(2×1)-reconstructed Si(100) carrying one H on every dimer atom, etch step (*Si)2SiF2 + F(g) → (*Si)SiF3 + *Si• (F• breaking the Si-Si back bond; once the site has reacted with 1 HF), 1.18 nm² cell by r2SCAN+rVV10 (remark: the path was followed in a higher electronic state) -> length of the Si–F bond formed in the reaction, in the product geometry 1.59 angstrom
amorphous SiO₂ with an OH coverage of 4.1 nm⁻², etch step (*O)3Si(OH) + HF(g) → (*O)3SiF + H2O(g) (HF replacing OH), at a site where one Si atom starts bonded to O at 1.59, O at 1.61, O at 1.64, O at 1.65 Å, 1.45 nm² cell by r2SCAN+rVV10 (remark: one patch of a glass that a learned potential made; one site of one small amorphous model; the surface is metastable, as it has a lower form) -> length of the Si–F bond formed in the reaction, in the product geometry 1.57 angstrom